Computed values

Task: estimate the r²SCAN molecular dynamics result for the recoil ejection of Ti from the surface of pristine TiN(100) after an uptake of 22.4 O atoms nm⁻² (kick along the outward normal to the Ti atom, which has 5 Ti-O bonds to the surface and lies 2.15 Å below the highest atom, 0.71 nm² cell at 0 K, one trajectory after a recoil of 14.77 eV).
Answer: sphere-integrated magnetic moment on the Ti after 68 fs 2.22 μ_B, sphere-integrated magnetic moment on the Ti after 87.58 fs 2.28 μ_B, sphere-integrated magnetic moment on the Ti after 108.37 fs 2.37 μ_B and sphere-integrated magnetic moment on the Ti after 130.83 fs 2.43 μ_B